Calculations on Rb2NaInI4 [P2/m] (-0.75% biaxial strain in the (100) plane) with WC yield a theoretical VBM–CBM gap of 2.69 eV.

Calculations on HfNi6Al [P-6m2] (lattice fixed to that of HfNi6Sn) with DFT-r2SCAN yield a theoretical VBM–CBM gap of 0.00 eV.